First-principles data

At the r²SCAN level, Na4Rh3IrSe8 (sodium rhodium iridium selenide) in R-3m shows a ΔE_f of -0.81 eV per atom.
At the r²SCAN level, intermetallic Ti4MnIn3 in P4/mmm shows a ΔE_f of -0.21 eV per atom.
According to r²SCAN, Ba3CaOs2O9 (barium calcium osmium oxide) in P-3m1 has a ΔE_f of -2.40 eV per atom.
At the r2SCAN+rVV10 level, SmYbSe3 in Cmcm shows a ΔE_f of -2.06 eV per atom.
At the r²SCAN level, Li3RhNp2Se6 (lithium rhodium neptunium selenide) in C2/m shows a ΔE_f of -1.39 eV per atom.
At the r2SCAN+rVV10 level, KH2Br in Pmmn shows a ΔE_f of -0.95 eV per atom.
According to r2SCAN+rVV10, Na3TiV2Te6 (sodium titanium vanadium telluride) in C2/m has a ΔE_f of -0.85 eV per atom.
At the r²SCAN level, monoclinic europium orthoniobate shows a ΔE_f of -3.16 eV per atom.
At the r²SCAN level, La2Ag3Sn2 in C2/m shows a ΔE_f of -0.51 eV per atom.
At the r²SCAN level, intermetallic Mg6Cu2Zn in Immm shows a ΔE_f of -0.07 eV per atom.
According to r2SCAN+rVV10, LiAgSnCl4 (lithium silver tin chloride) in Imma has a ΔE_f of -1.26 eV per atom.
According to r²SCAN, Au4In2BiSb (gold indium bismuth antimonide) in I4/mmm has a ΔE_f of -0.10 eV per atom.